Cu4ZrSe4 (copper zirconium selenide) [P-43m] (temperature: 300, bands: hse06, doping: 19) was studied in r2SCAN's bands fitted to HSE06's (with spin-orbit coupling), where its bandgap of the input band structure (HSE06 with spin-orbit coupling, negative if the bands overlap) equals 2.51 eV.
Within r2SCAN's bands fitted to HSE06's (with spin-orbit coupling), cubic inverse perovskite Sr3SiO (temperature: 300, bands: hse06, doping: 20) is found to have a bandgap of the input band structure (HSE06 with spin-orbit coupling, negative if the bands overlap) of 0.23 eV.
Mg2Ni3O8 [P63mc] (temperature: 300, bands: hse06, doping: 19) was studied in r2SCAN's bands fitted to HSE06's (with spin-orbit coupling), where its bandgap of the input band structure (HSE06 with spin-orbit coupling, negative if the bands overlap) equals 2.06 eV.
Within r2SCAN's bands fitted to HSE06's (with spin-orbit coupling), CaPbSnTe3 (calcium lead tin telluride) [I4mm] (temperature: 600, bands: hse06, doping: 19) is found to have a bandgap of the input band structure (HSE06 with spin-orbit coupling, negative if the bands overlap) of 0.47 eV.
Within r2SCAN's bands fitted to HSE06's (with spin-orbit coupling), Sb4Te3Se3 [R3m] (temperature: 600, bands: hse06, doping: 20) is found to have a bandgap of the input band structure (HSE06 with spin-orbit coupling, negative if the bands overlap) of 0.13 eV.
Within r2SCAN's bands fitted to HSE06's (with spin-orbit coupling), Cs2AuCl (cesium gold chloride) [Fm-3m] (temperature: 600, bands: hse06, doping: 21) is found to have a bandgap of the input band structure (HSE06 with spin-orbit coupling, negative if the bands overlap) of 3.76 eV.
Within r2SCAN's bands fitted to HSE06's (with spin-orbit coupling), K2BiVO6 (potassium bismuth vanadium oxide) [Pnma] (temperature: 900, bands: hse06, doping: 19) is found to have a bandgap of the input band structure (HSE06 with spin-orbit coupling, negative if the bands overlap) of 2.87 eV.
magnesium dioxide (MgO2) [Pa-3] (temperature: 600, bands: hse06, doping: 21) was studied in r2SCAN's bands fitted to HSE06's (with spin-orbit coupling), where its bandgap of the input band structure (HSE06 with spin-orbit coupling, negative if the bands overlap) equals 6.56 eV.
Within r2SCAN's bands fitted to HSE06's (with spin-orbit coupling), Ag3PSe4 [I-42m] (temperature: 600, bands: hse06, doping: 21) is found to have a bandgap of the input band structure (HSE06 with spin-orbit coupling, negative if the bands overlap) of 1.29 eV.
Within r2SCAN's bands fitted to HSE06's (with spin-orbit coupling), stannite CZSiS [I-42m] (temperature: 600, bands: hse06, doping: 21) is found to have a bandgap of the input band structure (HSE06 with spin-orbit coupling, negative if the bands overlap) of 2.52 eV.
Within r2SCAN's bands fitted to HSE06's (with spin-orbit coupling), NaZn2AlTe4 [I-42m] (temperature: 900, bands: hse06, doping: 19) is found to have a bandgap of the input band structure (HSE06 with spin-orbit coupling, negative if the bands overlap) of 1.91 eV.
Within r2SCAN's bands fitted to HSE06's (with spin-orbit coupling), tetraphosphorus triselenide (P4Se3) [R3m] (temperature: 600, bands: hse06, doping: 21) is found to have a bandgap of the input band structure (HSE06 with spin-orbit coupling, negative if the bands overlap) of 2.13 eV.
Within r2SCAN's bands fitted to HSE06's (with spin-orbit coupling), WC-type hafnium monosulfide is found to have a bandgap of the input band structure (HSE06 with spin-orbit coupling, negative if the bands overlap) of -0.20 eV.
Within r2SCAN's bands fitted to HSE06's (with spin-orbit coupling), Hf4Te3Se5 [R3m] is found to have a bandgap of the input band structure (HSE06 with spin-orbit coupling, negative if the bands overlap) of 0.04 eV.
Within r2SCAN's bands fitted to HSE06's (with spin-orbit coupling), Ti3Nb3SbTe13 [R3m] (temperature: 600, bands: hse06, doping: 21) is found to have a bandgap of the input band structure (HSE06 with spin-orbit coupling, negative if the bands overlap) of 0.86 eV.
AgCdAuGeTe4 [I-4] (temperature: 300, bands: hse06, doping: 20) was studied in r2SCAN's bands fitted to HSE06's (with spin-orbit coupling), where its bandgap of the input band structure (HSE06 with spin-orbit coupling, negative if the bands overlap) equals 0.01 eV.